Calculated properties

Task: estimate the result of a mean-field microkinetic model on optB88-vdW//rev-vdW-DF2 (worse than guessing on published processes) for thermal ALD of Rh on Rh(100) using CpRh(butadiene) followed by O2 (doses: 10 Pa for 2 s then 100 Pa for 10 s, with 5 s purges) (remark: this model missed its lab check; the precursor already loosens a ligand as it lands; the model has no sink for the precursor's carbon, so any that stays limits growth; no sign that the precursor is stable; saturation is unsure, as dense layers rebuild the surface).
Answer: ALD window upper limit (scan range 50–400 °C) 400 °C